First-principles data

- BaSrPt2Ga2 (space group P-3m1), (11-20) surface, 8.7 Å film: HSE06 (remark: doubtful: it includes the strain energy of another functional's geometry) surface energy γ 0.76 J m-2
- LaYCo2 (space group Amm2), (010) surface, 10.0 Å film: HSE06 (remark: doubtful: it includes the strain energy of another functional's geometry) surface energy γ 1.15 J m-2
- NiCu2Si (space group I-4m2), (100) surface, 5.4 Å film: PBEsol surface energy γ 1.93 J m-2
- CuP4 (space group P2_1/c), (010) surface, 9.7 Å film: WC (remark: doubtful: it includes the strain energy of another functional's geometry) surface energy γ 0.73 J m-2
- TaNb4Ga3 (space group I4/mcm), (101) surface, 4.5 Å film: HSE06 (remark: doubtful: it includes the strain energy of another functional's geometry) surface energy γ 2.19 J m-2
- Ni6Cu3Sn2Sb (space group P-3m1), (10-10) surface, 7.2 Å film: r2SCAN+rVV10 surface energy γ 1.65 J m-2
- Zr2TiGa2 (space group P4/mbm), (100) surface, 10.5 Å film: PET-OMat-S (machine-learned potential) surface energy γ 1.96 J m-2
- Nb6Mo5Pt (space group Immm), (001) surface, 13.5 Å film: HSE06 (remark: doubtful: it includes the strain energy of another functional's geometry) surface energy γ 3.22 J m-2
- Sc3HfPd4 (space group R-3m), (11-20) surface, 4.6 Å film: HSE06 (remark: doubtful: it includes the strain energy of another functional's geometry) surface energy γ 1.29 J m-2
- Sr2GaNbO6 (space group I4/m), (100) surface, 8.3 Å film: r2SCAN surface energy γ 1.38 J m-2
- Ti4CuZn (space group P4/mmm), (110) surface, 6.2 Å film: r2SCAN surface energy γ 2.14 J m-2
- YPd5Al2 (space group I4/mmm), (100) surface, 4.1 Å film: HSE06 (remark: doubtful: it includes the strain energy of another functional's geometry) surface energy γ 1.52 J m-2